[HSE06 ΔSCF on r2SCAN+rVV10 geometries] amorphous HfO2 with 6.7 F per nm², C atom (bonded to 3 H and In; C-In 2.14 Å) of intact adsorbed InMe3, coverage 0.84 per nm² (remark: not checked against measurements; one small patch, and a learned potential made the glass; the surface is metastable, as it has a lower form): C 1s core-level shift (CLS) referenced to C with 3 H and one In as bonded neighbors in the free TMIn molecule = -0.48 eV
[r2SCAN ΔSCF on r2SCAN+rVV10 geometries] p(2×1)-O/Mo(110) (0.5 ML, threefold hollow), C atom (in C3H8N; bonded to 3 H and C) of reacted Zr(NEtMe)4 (split into C9H24N3Zr (on Mo and O) and C3H8N (on Mo)), coverage = 0.55/nm2 (remark: not checked against measurements; other products may be lower): core-level C 1s binding-energy shift (relative to C bonded to 3 H and C in gaseous Zr(NEtMe)4, after adding the adsorbate-free surface's work function) = -0.32 eV, initial-state part of the C 1s shift (relative to C bonded to 3 H and C in gaseous Zr(NEtMe)4, after adding the adsorbate-free surface's work function) = 1.27 eV, final-state (screening) part of the C 1s shift (relative to C bonded to 3 H and C in gaseous Zr(NEtMe)4, after adding the adsorbate-free surface's work function) = -1.59 eV
[r2SCAN ΔSCF on r2SCAN+rVV10 geometries] NH2/NH3-terminated GaN(0001) (3:1, one adsorbate on each top Ga atom), C atom (in C2H3O2, which has no bond to the surface; bonded to 2 O and C) of reacted acetic acid (split into C2H3O2 (with no bond to the surface) and H (on N)), coverage = 0.95/nm2 (remark: not checked against measurements; the slab has an unscreened polarization field; other products may be lower): C 1s core-level shift with respect to C bound to 2 O and another C in gaseous AcOH = -3.46 eV, initial-state C 1s CLS vs. C with 2 O and one C as nearest neighbors in AcOH vapor = -1.80 eV, relaxation contribution to the C 1s chemical shift, referenced to carbon bonded to 2 O and one C in the free AcOH molecule = -1.66 eV
[HSE06 ΔSCF on r2SCAN+rVV10 geometries] OH-terminated amorphous SiO2 (4.1 OH nm⁻²), C atom (in a molecule with no bond to the surface; bonded to 2 H and 2 C; one of 2 alike) of intact adsorbed BuOH, coverage = 0.69/nm2 (remark: not checked against measurements; one small patch, and a learned potential made the glass; the surface is metastable, as it has a lower form): core-level C 1s binding-energy shift (relative to C bonded to 2 H and 2 C in gaseous BuOH, a mean over 2 such atoms) = -0.74 eV
[PBEsol ΔSCF on r2SCAN+rVV10 geometries] uncovered (110) face of tantalum, C atom (in C14H17Ru; bonded to 3 C and Ru; one of 2 alike) of reacted Ru(EtCp)2 (split into C14H17Ru (on Ta) and H (on Ta)), coverage = 0.81/nm2 (remark: not checked against measurements; other products may be lower): core-level C 1s binding-energy shift (relative to C bonded to 3 C and Ru in gaseous Ru(EtCp)2, after adding the adsorbate-free surface's work function) = -0.57 eV
[HSE06 ΔSCF on r2SCAN+rVV10 geometries] hydroxyl-terminated α-Al2O3(0001) at a bridging OH coverage of 15.3 nm⁻², C atom (in a molecule with no bond to the surface; bonded to 3 H and Si; one of 3 alike) of intact adsorbed SiMe3(NEt2), coverage = 0.73/nm2 (remark: not checked against measurements): core-level C 1s binding-energy shift (relative to C bonded to 3 H and Si in gaseous SiMe3(NEt2)) = -0.60 eV
[HSE06 ΔSCF on r2SCAN+rVV10 geometries] unpassivated silicon (100) in the p(2×2) tilted-dimer structure, C atom (bonded to 2 H, N and C; one of 6 alike) of intact adsorbed Ta(NtBu)(NEt2)3, coverage = 0.42/nm2 (remark: not checked against measurements; at best metastable, as a reacted form is lower): core-level C 1s binding-energy shift (relative to C bonded to 2 H, N and C in gaseous Ta(NtBu)(NEt2)3, a mean over 6 such atoms) = -0.31 eV
[HSE06 ΔSCF on r2SCAN+rVV10 geometries] bare (0001) face of beta-Si3N4, C atom (in C6H18N3Si; bonded to 2 H and N, and to Si of the surface) of reacted SiH(NMe2)3 (split into C6H18N3Si (on N and Si) and H (on N)), coverage = 0.67/nm2 (remark: not checked against measurements; the surface is metastable, as it has a lower form; other products may be lower): ΔBE(C 1s) vs. C bonded to 3 H and N in SiH(NMe2)3(g) = -0.80 eV
[r2SCAN ΔSCF on r2SCAN+rVV10 geometries] uncovered (111) face of palladium, C atom (bonded to 3 H and N; one of 2 alike) of intact adsorbed SiMe3(NMe2), coverage = 0.95/nm2 (remark: not checked against measurements): core-level C 1s binding-energy shift (relative to C bonded to 3 H and N in gaseous SiMe3(NMe2), after adding the adsorbate-free surface's work function) = -0.73 eV, initial-state C 1s CLS (ref.: C bonded to 3 H and N in gas-phase DMATMS, work function Φ of the adsorbate-free surface added) = 1.72 eV, relaxation contribution to the C 1s XPS chemical shift (referenced to C with 3 H and one N as bonded neighbors in TMSDMA vapor, work function of the surface before adsorption added) = -2.45 eV
[PBEsol ΔSCF on r2SCAN+rVV10 geometries] bare Co(0001), C atom (in CH3; bonded to 3 H, and to 3 Co of the surface) of reacted ZnMe2 (split into CH3Zn (on Co) and CH3 (on Co)), coverage 1.19 per nm² (remark: not checked against measurements; other products may be lower): ΔBE(C 1s) + Φ(adsorbate-free surface), relative to C coordinated to 3 H and one Zn in gaseous ZnMe2 = -0.68 eV
[HSE06 ΔSCF on r2SCAN+rVV10 geometries] surface-hydroxylated m-ZrO2(-111) (4.5 OH_br/nm²), C atom (in C6H17HfN2O; bonded to 3 H and C; one of 2 alike) of the adsorbed product of the step O-Hf(NEtMe)3* + H2O → O-Hf(NEtMe)2(OH)* + HNEtMe (earlier: Hf(NEtMe)4 binds at O-H and loses NEtMe as HNEtMe), coverage = 0.75/nm2 (remark: not checked against measurements; the product may have lower forms): shift in C 1s binding energy from that of C bonded to 3 H and another C in tetrakis(ethylmethylamino)hafnium vapour = -0.81 eV
[PBEsol ΔSCF on r2SCAN+rVV10 geometries] uncovered (111) face of iridium, C atom (in C6H18HfN3; bonded to 3 H and N; C-N 1.47 Å; one of 5 alike) of the adsorbed product of the step Hf(NMe2)4 → Hf(NMe2)3* + NMe2*, coverage = 0.98/nm2 (remark: not checked against measurements; the product may have lower forms): core-level C 1s binding-energy shift (relative to C bonded to 3 H and N in gaseous Hf(NMe2)4, a mean over 8 such atoms, after adding the adsorbate-free surface's work function) = -0.02 eV